Calculated properties

F⁻-mediated splitting of Si(OSiH3)F2-OSiH3 (SiO2 model cluster) at its Si–O bond under aqueous conditions, plus 4 explicit H2O, etchant conc. 1 M, proceeding associatively | PBE0-D3(BJ)/SMD//B3LYP-D4 (remark: this method missed its lab check) | Gibbs free energy of association of the separated reactants into the reactant complex at 25 °C: 23.7 kJ mol⁻¹ | ΔG‡(TS1) vs. separated reactants (Si–F formation, 25 °C): 25.2 kJ mol⁻¹ | Gibbs free energy at 25 °C of adduct intermediate Int1 referenced to the infinitely separated reactants: -4.1 kJ mol⁻¹ | Gibbs free energy of TS2 (Si–O bond formation) relative to the separated reactants at 25 °C: 21.5 kJ mol⁻¹ | ΔG of the second intermediate vs. separated reactants (adduct, 25 °C): 12.3 kJ mol⁻¹ | G(TS3, 3 H transfers) − ΣG(isolated reactants) at 25 °C: 41.6 kJ mol⁻¹
Si–O bond-breaking reaction in aqueous H2PO4⁻ etching of strained SiO2, modeled at Si(OH)2-O in the ring cluster Si(OH)2O(SiH2O)2, plus 3 explicit H2O, etchant conc. 1 M, proceeding associatively | ωB97M-V/C-PCM//B3LYP-D4 (remark: this method missed its lab check) | Gibbs free energy of association of the separated reactants into the reactant complex at 25 °C: 6.4 kJ mol⁻¹ | ΔG‡(TS1) vs. separated reactants (Si–O formation, 25 °C): 29.9 kJ mol⁻¹ | G(adduct intermediate) − G(separated reactants) at 25 °C: 25.1 kJ mol⁻¹ | ΔG(TS2, Si–O cleavage + H transfer) vs. separated reactants at 25 °C: 49.1 kJ mol⁻¹ | ΔG_PC relative to isolated reactants (T = 25 °C): -11.0 kJ mol⁻¹
the aqueous oxidation of the Si-Si bond of SiF3-Si(GeH3)3 (a cluster model of SiGe) by peracetic acid, 3 further explicit waters, etchant at 1 mol/L, multistep oxidation | ωB97M-V/C-PCM//B3LYP-D4 (remark: this method missed its lab check) | Gibbs free energy of association of the separated reactants into the reactant complex at 25 °C: 32.7 kJ mol⁻¹ | Gibbs free energy difference ΔG at 25 °C of transition state 1 (Si-O formation accompanied by H transfer) with respect to the sum of the isolated reactants: 45.8 kJ mol⁻¹ | G(adduct intermediate) − G(separated reactants) at 25 °C: 52.5 kJ mol⁻¹ | Gibbs free energy of TS2 (Si–O formation, Si–Si and O–O cleavage, H transfer) relative to the separated reactants at 25 °C: 53.8 kJ mol⁻¹ | ΔG_PC relative to isolated reactants (T = 25 °C): -480.7 kJ mol⁻¹
aq. H2O2 oxidation of Ga(OH)2(H2O)-PH2 (Ga-P bond, GaP cluster model), explicit solvation by 4 extra waters, 1 molar etchant, oxidation in more than one elementary step | LC-ωPBE-D3(BJ)/SMD//B3LYP-D4 (remark: this method missed its lab check; includes the metal's uptake of water; the metal may hold too few waters) | Gibbs free energy of association of the separated reactants into the reactant complex at 25 °C: -8.1 kJ mol⁻¹ | first transition-state Gibbs energy referenced to infinitely separated reactants (gallium–oxygen bond formation and 2 hydrogen transfers, 25 °C): 32.1 kJ mol⁻¹ | Gibbs free energy of the first intermediate (bond intact, new non-water ligand on the metal) relative to the separated reactants at 25 °C: -2.8 kJ mol⁻¹ | free energy of the second transition state (2 hydrogen transfers) with respect to the isolated reactants at 25 °C: 54.2 kJ mol⁻¹ | G(INT2) − G(separated reactants) at 25 °C (bond intact, new non-aqua ligand on the metal): 9.6 kJ mol⁻¹ | relative free energy of the third TS with respect to the separated reactants, P-O forms, Ga-P breaks, O-O breaks and H transfers, 25 °C: 111.4 kJ mol⁻¹
aqueous Hf(OH)F2-OHf(OH)3 + OH⁻ reaction (Hf–O cleavage, HfO2 cluster model), hydrolysis reaction, 3 additional explicit waters, etchant concentration 1 mol/L | r²SCAN-D4/SMD//B3LYP-D4 (remark: this method missed its lab check; includes the metal's uptake of water; the metal may hold too few waters; forms with a further bridge, which can be much lower, were left out) | Gibbs free energy of association of the separated reactants into the reactant complex at 25 °C: -163.3 kJ mol⁻¹ | Gibbs energy of activation Δ‡G from separated reactants (hafnium–oxygen bond cleavage, T = 25 °C): -103.4 kJ mol⁻¹ | ΔG_PC relative to isolated reactants (T = 25 °C): -117.8 kJ mol⁻¹
the aqueous cleavage of the Si-O bond of Si(OSiH3)(OH)2-OSiH3 (a cluster model of SiO2) by water, 4 further explicit waters, in pure water, associative path | r²SCAN-D4/SMD//B3LYP-D4 (remark: this method missed its lab check) | Gibbs free energy of association of the separated reactants into the reactant complex at 25 °C: 4.8 kJ mol⁻¹ | ΔG‡(TS1) vs. separated reactants (Si–O formation, 25 °C): 55.4 kJ mol⁻¹ | Gibbs free energy at 25 °C of adduct intermediate Int1 referenced to the infinitely separated reactants: 49.5 kJ mol⁻¹ | free energy of the second transition state (2 hydrogen transfers) with respect to the isolated reactants at 25 °C: 63.2 kJ mol⁻¹ | ΔG of the second intermediate vs. separated reactants (adduct, 25 °C): 65.1 kJ mol⁻¹ | Gibbs free energy change for forming the third intermediate (adduct) from the isolated reactants at 25 °C: 66.0 kJ mol⁻¹
Ti–O bond cleavage by F⁻ in the titanium silicate cluster model TiF3-OSi(OH)3 in aqueous solution, 3 additional explicit waters, etchant concentration 1 mol/L, via initial coordination of the entering group to the metal | ωB97M-V/C-PCM//B3LYP-D4 (remark: this method missed its lab check; includes the metal's uptake of water; the metal may hold too few waters; forms with a further bridge, which can be much lower, were left out) | Gibbs free energy of association of the separated reactants into the reactant complex at 25 °C: -79.9 kJ mol⁻¹ | first transition-state Gibbs energy referenced to infinitely separated reactants (titanium–fluorine bond formation and 2 hydrogen transfers, 25 °C): -36.4 kJ mol⁻¹ | relative free energy of the pre-cleavage intermediate carrying a new non-aqua ligand on the metal (25 °C, sum of isolated reactants set to zero): -79.3 kJ mol⁻¹ | ΔG_PC relative to isolated reactants (T = 25 °C): -83.0 kJ mol⁻¹
Ge–H bond oxidation in GeH2(GeH3)-H (germanium cluster model) by aqueous H2SO5, 3 extra waters included explicitly, relative to the preassociated etchant at 1 M, single-step oxidation path | r²SCAN-D4/SMD//B3LYP-D4 (remark: this method missed its lab check) | Gibbs free energy of association of the separated reactants into the reactant complex at 25 °C: 26.9 kJ mol⁻¹ | free-energy barrier relative to infinitely separated reactants, Ge-O forms, H-O forms, Ge-H breaks, O-O breaks, H transfer, 25 °C: 61.7 kJ mol⁻¹ | ΔG_PC relative to isolated reactants (T = 25 °C): -357.0 kJ mol⁻¹
Si(NH2)3-NH2 + H3O⁺ acid hydrolysis reaction in water (Si–N cleavage, silicon nitride cluster model), no extra explicit waters, [etchant] = 1 mol/L, by an associative mechanism | LC-ωPBE-D3(BJ)/SMD//B3LYP-D4 (remark: this method missed its lab check; with so few waters the separated reactants lie too high, so the etchant seems too reactive) | Gibbs free energy of association of the separated reactants into the reactant complex at 25 °C: -103.7 kJ mol⁻¹ | Gibbs free energy difference ΔG at 25 °C of transition state 1 (Si-O formation accompanied by H transfer) with respect to the sum of the isolated reactants: -44.0 kJ mol⁻¹ | G(adduct intermediate) − G(separated reactants) at 25 °C: -168.4 kJ mol⁻¹ | Gibbs free energy change ΔG on going from the separated reactants to the second TS (Si–N scission) at 25 °C: -127.0 kJ mol⁻¹ | ΔG_PC relative to isolated reactants (T = 25 °C): -153.6 kJ mol⁻¹
the aqueous cleavage of the Si-N bond of Si(CH3)2(NH2)-NHSiH3 (a cluster model of SiCN) by HF with H3PO4, 3 further explicit waters, etchant at 1 mol/L, its parts already together, associative path | r²SCAN-D4/SMD//B3LYP-D4 (remark: this method missed its lab check) | Gibbs free energy of association of the separated reactants into the reactant complex at 25 °C: -33.7 kJ mol⁻¹ | Gibbs free energy difference ΔG at 25 °C of transition state 1 (Si-F formation accompanied by H transfer) with respect to the sum of the isolated reactants: -1.4 kJ mol⁻¹ | Gibbs free energy at 25 °C of adduct intermediate Int1 referenced to the infinitely separated reactants: -23.8 kJ mol⁻¹ | ΔG of the second intermediate vs. separated reactants (adduct, 25 °C): -47.0 kJ mol⁻¹ | ΔG_PC relative to isolated reactants (T = 25 °C): -58.2 kJ mol⁻¹
Ti–N bond cleavage in Ti(OH)3-NHTi(OH)3 (a cluster model of the oxidized titanium nitride surface) by Cl⁻ in aqueous solution, 3 additional explicit waters, etchant concentration 1 mol/L, via initial coordination of the entering group to the metal | LC-ωPBE-D3(BJ)/SMD//B3LYP-D4 (remark: this method missed its lab check; includes the metal's uptake of water; the metal may hold too few waters; forms with a further bridge, which can be much lower, were left out) | Gibbs free energy of association of the separated reactants into the reactant complex at 25 °C: -21.4 kJ mol⁻¹ | ΔG‡(TS1) vs. separated reactants (Ti–Cl formation, 25 °C): 3.0 kJ mol⁻¹ | relative free energy of the pre-cleavage intermediate carrying a new non-aqua ligand on the metal (25 °C, sum of isolated reactants set to zero): -22.5 kJ mol⁻¹ | Gibbs free energy change ΔG on going from the separated reactants to the second TS (Ti–N scission) at 25 °C: 15.1 kJ mol⁻¹ | ΔG_PC relative to isolated reactants (T = 25 °C): -72.3 kJ mol⁻¹
Si-H bond oxidation by H2O2 together with F⁻ in water, with the Si(SiH3)2(OH)-H cluster representing silicon, stepwise oxidation mechanism, with 3 additional explicit waters, etchant as a preformed complex at 1 M | ωB97M-V/SMD//B3LYP-D4 (remark: this method missed its lab check) | Gibbs free energy of association of the separated reactants into the reactant complex at 25 °C: 13.7 kJ mol⁻¹ | G(adduct intermediate) − G(separated reactants) at 25 °C: 43.7 kJ mol⁻¹ | free energy of the second transition state (H–O bond forming, Si–H and O–O bonds breaking, hydrogen transfer) with respect to the isolated reactants at 25 °C: 94.6 kJ mol⁻¹ | ΔG_PC relative to isolated reactants (T = 25 °C): -422.6 kJ mol⁻¹
Si-C bond breaking by aqueous F⁻/NH4⁺ etchant in the Si(OH)2F-CH3 cluster model of low-k carbon-doped oxide, 3 extra explicit H2O, [preassociated etchant] = 1 M, associative mechanism | DLPNO-CCSD(T)/CBS//B3LYP-D4 plus ωB97M-V/SMD solvation (remark: this method missed its lab check) | Gibbs free energy of association of the separated reactants into the reactant complex at 25 °C: 14.6 kJ mol⁻¹ | ΔG‡(TS1) vs. separated reactants (Si–F formation, 25 °C): 37.4 kJ mol⁻¹ | G(adduct intermediate) − G(separated reactants) at 25 °C: 20.5 kJ mol⁻¹ | free energy of the second transition state (Si–C bond breaking and hydrogen transfer) relative to the isolated reactants at 25 °C: 173.2 kJ mol⁻¹ | ΔG_PC relative to isolated reactants (T = 25 °C): -88.2 kJ mol⁻¹
SiF3-CH2SiH3 Si-C bond oxidation by the anion HO2⁻ in aqueous solution, cluster model of SiC or SiCO, explicit solvation by 3 extra waters, 1 molar etchant, oxidation in more than one elementary step | DLPNO-CCSD(T)/CBS//B3LYP-D4 plus ωB97M-V/SMD solvation (remark: this method missed its lab check) | Gibbs free energy of association of the separated reactants into the reactant complex at 25 °C: 28.8 kJ mol⁻¹ | Gibbs free energy at 25 °C of adduct intermediate Int1 referenced to the infinitely separated reactants: -29.9 kJ mol⁻¹ | Gibbs free energy of TS2 (Si–O bond formation) relative to the separated reactants at 25 °C: -3.1 kJ mol⁻¹ | ΔG of the second intermediate vs. separated reactants (adduct, 25 °C): -0.9 kJ mol⁻¹ | Gibbs energy of the third transition state relative to the separated reactants (C-O forms, Si-C breaks, O-O breaks and H transfer, 25 °C): 87.0 kJ/mol | ΔG_PC relative to isolated reactants (T = 25 °C): -369.9 kJ mol⁻¹
aqueous In(OH)2(H2O)-AsH2 + OH⁻ reaction (In–As cleavage, InAs cluster model), hydrolysis reaction, 6 additional explicit waters, etchant concentration 1 mol/L | PBE0-D3(BJ)/SMD//B3LYP-D4 (remark: this method missed its lab check; includes the metal's uptake of water; the metal may hold too few waters) | Gibbs free energy of association of the separated reactants into the reactant complex at 25 °C: -49.1 kJ mol⁻¹ | Gibbs energy of TS-1 relative to the free reactants, In-As breaks, at 25 °C: 59.6 kJ mol⁻¹ | ΔG_INT relative to infinitely separated reactants (bond cleaved, no new group besides water bound to the metal), 25 °C: 48.0 kJ mol⁻¹ | G(TS2) − G(separated reactants) for H transfer at 25 °C: 56.0 kJ mol⁻¹ | ΔG_PC relative to isolated reactants (T = 25 °C): 8.7 kJ mol⁻¹
rupture of the Si-N bond of Si(NHSiH3)3-NH2 (cluster model of silicon nitride) in aqueous solution by the anion HO2⁻ with its O-O bond kept, plus 3 explicit H2O, etchant conc. 1 M, proceeding associatively | PBE0-D3(BJ)/SMD//B3LYP-D4 (remark: this method missed its lab check) | Gibbs free energy of association of the separated reactants into the reactant complex at 25 °C: 10.3 kJ mol⁻¹ | ΔG‡(TS1) vs. separated reactants (Si–O formation, 25 °C): 41.3 kJ mol⁻¹ | Gibbs free energy at 25 °C of adduct intermediate Int1 referenced to the infinitely separated reactants: 24.7 kJ mol⁻¹ | G(TS2) − G(separated reactants) for H transfer at 25 °C: 40.1 kJ mol⁻¹ | ΔG of the second intermediate vs. separated reactants (adduct, 25 °C): 15.5 kJ mol⁻¹ | ΔG_PC relative to isolated reactants (T = 25 °C): -24.6 kJ mol⁻¹
the aqueous cleavage of the Zr-O bond of Zr(OH)3-OZr(OH)3 (a cluster model of ZrO2) by water (helped by NH3), 3 further explicit waters, etchant at 1 mol/L, hydrolysis | ωB97M-V/C-PCM//B3LYP-D4 (remark: this method missed its lab check; includes the metal's uptake of water; the metal may hold too few waters; forms with a further bridge, which can be much lower, were left out) | Gibbs free energy of association of the separated reactants into the reactant complex at 25 °C: -142.8 kJ mol⁻¹ | ΔG_PC relative to isolated reactants (T = 25 °C): -86.9 kJ mol⁻¹
H2PO4⁻-induced Si–O bond breaking in the oxidized-SiGe model compound Si(OH)3-OGe(OH)3 in water, plus 3 explicit H2O, etchant conc. 1 M, proceeding associatively | ωB97M-V/SMD//B3LYP-D4 (remark: this method missed its lab check) | Gibbs free energy of association of the separated reactants into the reactant complex at 25 °C: -8.5 kJ mol⁻¹ | ΔG‡(TS1) vs. separated reactants (Si–O formation, 25 °C): 22.9 kJ mol⁻¹ | G(adduct intermediate) − G(separated reactants) at 25 °C: 17.1 kJ mol⁻¹ | G_rel of the second TS (Si–O bond rupture with 2 H transfers, 25 °C, isolated reactants = 0): 52.2 kJ mol⁻¹ | ΔG_PC relative to isolated reactants (T = 25 °C): -0.9 kJ mol⁻¹
aqueous Ge–Si hydrolysis (cluster: Ge(SiH3)3-SiH3, model for: SiGe, reagent: H2O, assisting species: NH3), 3 extra explicit H2O, [etchant] = 1 M, direct route, no adduct | PBE0-D3(BJ)/SMD//B3LYP-D4 (remark: this method missed its lab check) | Gibbs free energy of association of the separated reactants into the reactant complex at 25 °C: 31.2 kJ mol⁻¹ | relative Gibbs free energy of TS1 (Ge-O bond making, Ge-Si bond breaking, 25 °C, separated reactants = 0): 174.1 kJ mol⁻¹ | ΔG(INT) relative to isolated reactants (bond cleaved, new group on central atom, T = 25 °C): 154.5 kJ mol⁻¹ | G(TS2) − G(separated reactants) for H transfer at 25 °C: 159.4 kJ mol⁻¹ | ΔG_PC relative to isolated reactants (T = 25 °C): 60.3 kJ mol⁻¹
Si–O bond rupture in Si(OH)3-OH on reaction with H3PO4 in aqueous medium, plus 4 explicit H2O, etchant conc. 1 M, proceeding associatively | r²SCAN-D4/SMD//B3LYP-D4 (remark: this method missed its lab check) | Gibbs free energy of association of the separated reactants into the reactant complex at 25 °C: 2.0 kJ mol⁻¹ | ΔG‡(TS1) vs. separated reactants (Si–O formation, 25 °C): 58.5 kJ mol⁻¹ | Gibbs free energy at 25 °C of adduct intermediate Int1 referenced to the infinitely separated reactants: 49.6 kJ mol⁻¹ | G(TS2) − G(separated reactants) for H transfer at 25 °C: 53.7 kJ mol⁻¹ | ΔG of the second intermediate vs. separated reactants (adduct, 25 °C): 52.2 kJ mol⁻¹ | Gibbs free energy change for forming the third intermediate (adduct) from the isolated reactants at 25 °C: 43.6 kJ mol⁻¹
the aqueous cleavage of the In-O bond of In(OH)2(H2O)-OSi(OH)3 (a cluster model of a silicate of In) by HF2⁻, 3 further explicit waters, etchant at 1 mol/L, a path on which the metal first binds the new group | r²SCAN-D4/SMD//B3LYP-D4 (remark: this method missed its lab check; includes the metal's uptake of water; the metal may hold too few waters; forms with a further bridge, which can be much lower, were left out) | Gibbs free energy of association of the separated reactants into the reactant complex at 25 °C: -65.9 kJ mol⁻¹ | ΔG‡(TS1) vs. separated reactants (In–F formation, 25 °C): -42.9 kJ mol⁻¹ | Gibbs free energy of the first intermediate (bond intact, new non-water ligand on the metal) relative to the separated reactants at 25 °C: -78.6 kJ mol⁻¹ | Gibbs free energy of TS2 (In–F bond formation) relative to the separated reactants at 25 °C: -50.1 kJ mol⁻¹ | G(INT2) − G(separated reactants) at 25 °C (bond intact, new non-aqua ligand on the metal): -81.2 kJ mol⁻¹ | G(TS3, 2 H transfers) − ΣG(isolated reactants) at 25 °C: -71.4 kJ mol⁻¹
aqueous Ge–Si hydrolysis (cluster: GeH3-SiH3, model for: SiGe, reagent: H2O, assisting species: NH3), 3 extra explicit H2O, [etchant] = 1 M, direct route, no adduct | LC-ωPBE-D3(BJ)/SMD//B3LYP-D4 (remark: this method missed its lab check) | Gibbs free energy of association of the separated reactants into the reactant complex at 25 °C: 27.6 kJ mol⁻¹ | ΔG(INT) relative to isolated reactants (bond cleaved, new group on central atom, T = 25 °C): 147.8 kJ mol⁻¹ | G(TS2) − G(separated reactants) for H transfer at 25 °C: 151.7 kJ mol⁻¹ | ΔG_PC relative to isolated reactants (T = 25 °C): 29.3 kJ mol⁻¹
OH⁻ etching of the Si-H bond of the SiH(CH3)2-H cluster (model for H-rich SiC or SiCO) in water, plus 3 explicit H2O, etchant conc. 1 M, proceeding associatively | ωB97M-V/SMD//B3LYP-D4 (remark: this method missed its lab check) | Gibbs free energy of association of the separated reactants into the reactant complex at 25 °C: 28.0 kJ mol⁻¹ | ΔG‡(TS1) vs. separated reactants (Si–O formation, 25 °C): 70.7 kJ mol⁻¹ | Gibbs free energy at 25 °C of adduct intermediate Int1 referenced to the infinitely separated reactants: 65.7 kJ mol⁻¹ | Gibbs free energy change ΔG on going from the separated reactants to the second TS (Si–H scission) at 25 °C: 75.6 kJ mol⁻¹ | ΔG(IM2) relative to isolated reactants (bond cleaved, new group on central atom, T = 25 °C): 37.2 kJ mol⁻¹ | ΔG_PC relative to isolated reactants (T = 25 °C): -68.2 kJ mol⁻¹
aqueous-phase reaction of H2O2 with the titanium silicate model cluster Ti(OH)3–OSi(OH)3 that breaks the Ti–O bond but preserves the O–O bond, 3 additional explicit waters, etchant concentration 1 mol/L, via initial coordination of the entering group to the metal | ωB97M-V/SMD//B3LYP-D4 (remark: this method missed its lab check; includes the metal's uptake of water; the metal may hold too few waters; forms with a further bridge, which can be much lower, were left out) | Gibbs free energy of association of the separated reactants into the reactant complex at 25 °C: 8.1 kJ mol⁻¹ | ΔG‡(TS1) vs. separated reactants (Ti–O formation, 25 °C): 13.7 kJ mol⁻¹ | Gibbs free energy of the first intermediate (bond intact, new non-water ligand on the metal) relative to the separated reactants at 25 °C: 2.3 kJ mol⁻¹ | G(TS2) − G(separated reactants) for H transfer at 25 °C: 26.7 kJ mol⁻¹ | G(INT2) − G(separated reactants) at 25 °C (bond intact, new non-aqua ligand on the metal): -13.1 kJ mol⁻¹ | Gibbs free energy of TS3 (H transfer) relative to the separated reactants at 25 °C: -2.4 kJ mol⁻¹